Calculated properties

At the DFT (r2SCAN) level, LuAgPb (space group P-62m, no. 189) shows a DOS at the Fermi level of 0.12 per eV per atom. According to DFT (r2SCAN), Y₆CoRh₅ (space group Cmmm, no. 65) has a calculated electronic band gap of 0.0 eV. At the hybrid DFT (HSE06) level, CaH₄I₂O₁₀·4H₂O (space group C2/c, no. 15) shows a calculated electronic band gap of 4.3 eV. According to hybrid DFT (HSE06), RbErO₂ (space group R-3m, no. 166) (remark: 4f levels left out) has a calculated smallest valence-to-conduction band separation at the same k-point of 5.35 eV. At the r²SCAN+rVV10 level, LiTaCl₆ (space group P-31m, no. 162) shows an in-plane (ab) electron effective mass of 36 mₑ and an electron effective mass along [001] of 1.2 mₑ. At the DFT (r2SCAN) level, ZnAs (space group Imm2) shows a n(Zn 3d) per atom summed over filled states of 10, a centroid of the occupied Zn 3d PDOS (EF = 0) of -7.15 eV, a n(As 4s) per atom summed over filled states of 1.8, a centroid of the occupied As 4s PDOS (EF = 0) of -10.76 eV, a n(As 4p) per atom summed over filled states of 4.1 and a centroid of the occupied As 4p PDOS (EF = 0) of -2.78 eV. According to DFT (r2SCAN), Cs2Eu(CO3)2 (space group R-3m) has a magnetization of 0.43 T. According to r²SCAN+rVV10, C₁₈H₂₀Br₂N₄O₆ (space group P-1, no. 2) has a distance between the nearest hydrogen and oxygen atoms of 1.02 Å, a distance between the nearest hydrogen and nitrogen atoms of 1.03 Å, a distance between the nearest carbon and hydrogen atoms of 1.08 Å, a distance between the nearest carbon and oxygen atoms of 1.22 Å, a distance between the nearest carbon and nitrogen atoms of 1.33 Å and a nearest-neighbour C–C distance of 1.38 Å. At the DFT (r2SCAN) level, Y₂Pd₃Ge₅ (space group Ibam, no. 72) shows an unscreened free-electron (Drude) plasma energy of 3.23 eV, a lowest principal unscreened plasma frequency of 2.40 eV, a position of the lowest plasmon resonance of 15.72 eV, a plasmonic figure of merit −ε′/ε″ at 633 nm of 0.09, a fraction of incident sunlight absorbed by an opaque specimen of 41 % and a T_lum (film thickness 10 nm) of 24 %. According to r²SCAN+U, FeAmTeO₆ (space group P-31c, no. 163) has a magnetic moment at the Fe site of -4.00 μB, a magnetic moment at the Am site of 5.44 μB and a magnetic moment at the O site of -0.11 μB. According to DFT (r2SCAN), MgPtZn11 (space group C2/m) has an interband contribution to ε2 at 0.5 eV of 105, an interband contribution to ε2 at 0.75 eV of 86, an interband contribution to ε2 at 1 eV of 68, an interband contribution to ε2 at 1.25 eV of 49, an interband contribution to ε2 at 1.5 eV of 37 and an interband contribution to ε2 at 2 eV of 26. At the DFT (r2SCAN) level, Sc₈Ge₃Te₄S (space group R-3m, no. 166) shows a calculated electronic band gap of 0.0 eV. At the r²SCAN+rVV10 level, Y₄PtAsTe₂ (space group P2/m, no. 10) shows an electric field gradient (EFG) Vzz at arsenic nuclei of 0.99 ×10²¹ V/m², an EFG asymmetry parameter η at the As site of 0.04, a magnitude of the As quadrupole coupling constant of 7.42 MHz and a highest ν_NQR(As) of 3.71 MHz. According to r²SCAN+rVV10, Ba₂ZrSe₂S₂ (space group I4/mmm, no. 139) has an occupied S 3p band center relative to the valence band maximum of -2.53 eV. According to DFT (r2SCAN), Fe₃Pd₁₂Ga (space group P4/mmm, no. 123) has a C11 of 240 GPa, a C12 of 154 GPa, a C13 of 159 GPa, a C33 of 236 GPa, a C44 of 90.7 GPa and a C66 of 88.7 GPa. According to DFT (r2SCAN), molybdenum trioxide (space group P6/mmm, no. 191) has a G of 112 GPa, a Young's modulus of 276 GPa, a Poisson's coefficient ν of 0.24, a mass density of 4.02 g/cm^3, a hydrostatic bulk modulus of 175 GPa and a universal elastic anisotropy index of 1.6. As measured, MoO3 (orthorhombic, Pnma) has a density of 4.6 g/cm³. At the DFT (r2SCAN) level, Ni₂Cu₃ (space group R-3m, no. 166) shows a nearest-neighbour Ni–Ni distance of 2.43 Å and a nearest-neighbour Cu–Cu distance of 2.49 Å. According to r²SCAN+U shifted to the HSE06 gap, GdAg₂CrO₄ (space group P-3m1, no. 164) has a direct absorption onset at α = 1 μm⁻¹ of 3.51 eV, a calculated E_onset − Eg of 0.45 eV, a direct absorption onset at α = 10 μm⁻¹ of 3.58 eV, a direct-transition absorption coefficient α(589 nm) of 0.00 per μm and a maximum theoretical PV efficiency for a 0.5-micrometer-thick absorber (direct absorption only) of 1.0 %. According to DFT (r2SCAN), Mg₃Ru₂PtSn₃ (space group P-62m, no. 189) has a compression modulus of 117 GPa. At the DFT (r2SCAN) level, V₂Ni₉Pd (space group P4/mmm, no. 123) shows an average Bader volume of V of 9.0 Å^3, an average Bader volume of Ni of 11.2 Å^3 and an average Bader volume of Pd of 14.7 Å^3. According to DFT (r2SCAN), V4CrMn (space group P4/mmm) has a magnetization of 0.065 T and a spin polarization at EF of -22 %. At the r²SCAN+rVV10 level, PtO₂N₂ (space group R-3m, no. 166) shows a V/N of 13 Å³/atom. At the DFT (r2SCAN) level, Na2Ca2(CO3)3 (space group Amm2) shows a splitting of the top two valence bands of 0.19 eV. At the r²SCAN+rVV10 level, Cs3Ca2SnCl9 (space group P-3m1) shows an average Bader volume of Cs of 40.4 Å^3, an average Bader volume of Ca of 12.6 Å^3, an average Bader volume of Sn of 20.7 Å^3 and an average Bader volume of Cl of 34.6 Å^3.